compound, system, method, remark, "Zn 2p3/2 binding energy (referenced to the vacuum level of the adsorbate-free surface, calibrated to one measured line) [eV]"
"fluorinated ZnO(10-10) surface of wurtzite, 11.9 F per nm²", "surface Zn atom (bonded to 3 F and O, and to O of the adsorbate; 1.3 Å below the adsorbate-free surface's top heavy atom) beside intact adsorbed acetic acid, surface concentration Γ = 0.75 nm⁻²", HSE06 ΔSCF on r²SCAN+rVV10 geometries, "its lab check passed, but had no case like this; the surface is metastable, as it has a lower form; its calibration, in a metal, may not carry over", 1028.63